First-principles data

compound; system; method; nuclear quadrupole coupling constant (NQCC) of gallium-69 [MHz]; η_EFG; integrated spin magnetization in the atom's Voronoi volume [electrons]; atomic s spin population ρ_s (PAW sphere) [electrons]; local p-channel spin population (PAW-sphere projection) [electrons]; N_d↑ − N_d↓ in the atom's PAW sphere [electrons]
GaN; Be–Mn defect pair (Be_i–Mn_Ga), charge +2, spin 2, about Cs symmetry, nucleus: Ga with 4 N at 1.94 to 1.98 Å, 3.22 Å from the atom with the most spin; HSE06 hybrid DFT; 8.26; 0.23; 0.006; 0.004; 0.004; -0.001